Computed values

rutile GeO2, Mo replacing Ge (MoGe), charge +1, spin 1/2, about D2h symmetry, nucleus: Mo with 6 O at 1.92 to 1.94 Å, part of the defect and with the most spin
functional: r²SCAN on HSE06 geometries
remark: not checked against measurements; the sign means little, as η is near 1
eQV_zz/h for ⁹⁵Mo: -6.14 MHz

4H-SiC in P63mc, Mo on Si's site, 4H polytype, charge -1, spin 3/2, on the quasi-cubic site of Si, about Cs symmetry, nucleus: Mo with 4 C at 2.05 to 2.09 Å, part of the defect and with the most spin
functional: DD-PBE0 on HSE06 geometries
remark: not checked against measurements
eQV_zz/h for ⁹⁵Mo: 6.95 MHz

monoclinic ZrO2 in P21/c, Mo on Zr's site, charge 0, spin 1, about C1 symmetry, nucleus: Mo with 7 O at 2.02 to 2.21 Å, part of the defect and with the most spin
functional: DD-PBE0 on HSE06 geometries
remark: not checked against measurements
eQV_zz/h for ⁹⁵Mo: -4.09 MHz

wurtzite AlN in P63mc, no. 186, Mo replacing Al (MoAl), charge 0, spin 1/2, about Cs symmetry, nucleus: Mo with 5 N at 1.98 to 2.63 Å, part of the defect and with the most spin
functional: DD-PBE0 on HSE06 geometries
remark: not checked against measurements; the ground state is unsure
eQV_zz/h for ⁹⁵Mo: -4.42 MHz